According to MACE-MPA-0 (machine-learned potential), a neutral germanium vacancy (next to 1 Ge and 3 Si) in Ge3Si [P-6m2, hexagonal] (32-atom cell, Si-rich growth conditions) has an E_f of 2.71 eV.

According to GGA-PBEsol, the (1 0 0) Ca2Au2Pb surface [P4/mbm, tetragonal] (4.0 Å slab) has a surface energy γ of 0.89 J/m^2.